{"formula": "Cr₂IrRh", "sg": "No. 123", "xc": "DFT-HSE06", "volume [Å³/atom]": 12.5}
{"formula": "SrCa₂Ag", "sg": "No. 99", "xc": "DFT-PBEsol", "density of states within about 0.2 eV of the Fermi level [states/eV per atom]": 0.952, "mean Fermi velocity [10⁵ m/s]": 3.364, "Drude plasma energy (mean over directions) [eV]": 3.464, "Drude plasma energy (in the basal plane) [eV]": 3.337, "Drude plasma energy (along c) [eV]": 3.704, "resistivity times mean free path, ρλ (mean over directions) [10⁻¹⁶ Ω m²]": 20.31}